Simulation summary

Compound & Case & Functional & Remark & Initial-state Bader charge of Pt (no core hole) [e] & Final-state partial charge on Pt from Bader analysis, including the charge of the core hole [e] \\
\hline
pristine platinum (111) substrate & surface Pt atom (bonded to 9 Pt, and to C of the adsorbate; 0.2 Å above the adsorbate-free surface's top heavy atom) beside the adsorbed product of the step AlMe2* → AlMe* + Me* (earlier: AlMe3 monomer dissociates at its bond to Me), coverage 0.94 per nm² & r2SCAN on r2SCAN+rVV10 geometries & one Me had left the Al atom beforehand, which the equation doesn't show; the program warned about the relaxation's electronic state; the product may have lower forms & 0.06 & 0.08 \\